- C1 Na2 Ni1 O7 P1 (space group P1): r2SCAN+U average partial charge on sodium by Bader partitioning 0.90 e, average partial charge on nickel by Bader partitioning 1.50 e, average partial charge on carbon by Bader partitioning 2.38 e, average partial charge on phosphorus by Bader partitioning 3.87 e, average partial charge on oxygen by Bader partitioning -1.36 e
- Mn1 Mo1 Ti1 V1 (space group F-43m): r²SCAN average partial charge on titanium by Bader partitioning 1.13 e, average partial charge on vanadium by Bader partitioning 0.56 e, average partial charge on molybdenum by Bader partitioning -1.07 e, average partial charge on manganese by Bader partitioning -0.62 e